Simulation summary

triclinic SmKHP3O10 (space group P-1, no. 2) by r²SCAN -> square root of the a-axis mean-square displacement of H at 298 K 0.171 angstrom, rms vibrational amplitude of H in the b direction at 298 K 0.182 angstrom, square root of the c-axis mean-square displacement (MSD) of H at 298 K 0.121 angstrom, square root of the a-axis mean-square displacement of P at 298 K 0.081 angstrom, rms vibrational amplitude of P in the b direction at 298 K 0.086 angstrom, square root of the c-axis mean-square displacement (MSD) of P at 298 K 0.082 angstrom
La2TiS5 (space group Pnma) by r²SCAN -> square root of the a-axis mean-square displacement of La at 298 K 0.085 angstrom, rms vibrational amplitude of La in the b direction at 298 K 0.071 angstrom, square root of the c-axis mean-square displacement (MSD) of La at 298 K 0.083 angstrom, square root of the a-axis mean-square displacement of Ti at 298 K 0.078 angstrom, rms vibrational amplitude of Ti in the b direction at 298 K 0.091 angstrom, square root of the c-axis mean-square displacement (MSD) of Ti at 298 K 0.080 angstrom
α-diplatinum silicide by r²SCAN -> square root of the c-axis mean-square displacement (MSD) of Pt at 298 K 0.074 angstrom, root mean square atomic displacement (Pt, ⊥ c, 298 K) 0.061 angstrom, square root of the c-axis mean-square displacement (MSD) of Si at 298 K 0.071 angstrom, root mean square atomic displacement (Si, ⊥ c, 298 K) 0.072 angstrom
morinite (NaCa2Al2(PO4)2(OH)F4·2H2O) by r²SCAN -> square root of the a-axis mean-square displacement of Na at 298 K 0.108 angstrom, rms vibrational amplitude of Na in the b direction at 298 K 0.087 angstrom, square root of the c-axis mean-square displacement (MSD) of Na at 298 K 0.141 angstrom, square root of the a-axis mean-square displacement of Ca at 298 K 0.085 angstrom, rms vibrational amplitude of Ca in the b direction at 298 K 0.086 angstrom, square root of the c-axis mean-square displacement (MSD) of Ca at 298 K 0.080 angstrom
La3ONS2 (space group C2/m) by r²SCAN -> square root of the a-axis mean-square displacement of N at 298 K 0.083 angstrom, rms vibrational amplitude of N in the b direction at 298 K 0.085 angstrom, square root of the c-axis mean-square displacement (MSD) of N at 298 K 0.092 angstrom, square root of the a-axis mean-square displacement of S at 298 K 0.112 angstrom, rms vibrational amplitude of S in the b direction at 298 K 0.088 angstrom, square root of the c-axis mean-square displacement (MSD) of S at 298 K 0.099 angstrom
double perovskite TiCoLa2O6 by r2SCAN+U -> square root of the a-axis mean-square displacement of La at 298 K 0.075 angstrom, rms vibrational amplitude of La in the b direction at 298 K 0.077 angstrom, square root of the c-axis mean-square displacement (MSD) of La at 298 K 0.074 angstrom, square root of the a-axis mean-square displacement of Co at 298 K 0.066 angstrom, rms vibrational amplitude of Co in the b direction at 298 K 0.067 angstrom, square root of the c-axis mean-square displacement (MSD) of Co at 298 K 0.067 angstrom
olivine NiMgSiO4 by r2SCAN+U -> square root of the a-axis mean-square displacement of Mg at 298 K 0.067 angstrom, rms vibrational amplitude of Mg in the b direction at 298 K 0.074 angstrom, square root of the c-axis mean-square displacement (MSD) of Mg at 298 K 0.073 angstrom, square root of the a-axis mean-square displacement of Ni at 298 K 0.071 angstrom, rms vibrational amplitude of Ni in the b direction at 298 K 0.064 angstrom, square root of the c-axis mean-square displacement (MSD) of Ni at 298 K 0.061 angstrom
triclinic NiZnP2O7 (space group P-1, no. 2) by r2SCAN+U -> square root of the a-axis mean-square displacement of Zn at 298 K 0.084 angstrom, rms vibrational amplitude of Zn in the b direction at 298 K 0.084 angstrom, square root of the c-axis mean-square displacement (MSD) of Zn at 298 K 0.094 angstrom, square root of the a-axis mean-square displacement of Ni at 298 K 0.064 angstrom, rms vibrational amplitude of Ni in the b direction at 298 K 0.069 angstrom, square root of the c-axis mean-square displacement (MSD) of Ni at 298 K 0.085 angstrom
rhombohedral barium nickel vanadate (BaNi2V2O8) (space group R-3, no. 148) by r2SCAN+U -> square root of the c-axis mean-square displacement (MSD) of Ba at 298 K 0.104 angstrom, root mean square atomic displacement (Ba, ⊥ c, 298 K) 0.100 angstrom, square root of the c-axis mean-square displacement (MSD) of Ni at 298 K 0.085 angstrom, root mean square atomic displacement (Ni, ⊥ c, 298 K) 0.068 angstrom, square root of the c-axis mean-square displacement (MSD) of V at 298 K 0.074 angstrom, root mean square atomic displacement (V, ⊥ c, 298 K) 0.067 angstrom
orthorhombic CdBaS2 (space group Pnma, no. 62) by r2SCAN+rVV10 -> square root of the a-axis mean-square displacement of S at 298 K 0.123 angstrom, rms vibrational amplitude of S in the b direction at 298 K 0.102 angstrom, square root of the c-axis mean-square displacement (MSD) of S at 298 K 0.106 angstrom
monoclinic ordered Mg0.8Zn0.2O (space group C2/m, no. 12) by r²SCAN -> square root of the a-axis mean-square displacement of Mg at 298 K 0.064 angstrom, rms vibrational amplitude of Mg in the b direction at 298 K 0.064 angstrom, square root of the c-axis mean-square displacement (MSD) of Mg at 298 K 0.064 angstrom, square root of the a-axis mean-square displacement of Zn at 298 K 0.068 angstrom, rms vibrational amplitude of Zn in the b direction at 298 K 0.070 angstrom, square root of the c-axis mean-square displacement (MSD) of Zn at 298 K 0.068 angstrom
ScGaAl2O6 (space group C2/c) by r²SCAN -> square root of the a-axis mean-square displacement of Sc at 298 K 0.079 angstrom, rms vibrational amplitude of Sc in the b direction at 298 K 0.060 angstrom, square root of the c-axis mean-square displacement (MSD) of Sc at 298 K 0.059 angstrom, square root of the a-axis mean-square displacement of Ga at 298 K 0.072 angstrom, rms vibrational amplitude of Ga in the b direction at 298 K 0.070 angstrom, square root of the c-axis mean-square displacement (MSD) of Ga at 298 K 0.056 angstrom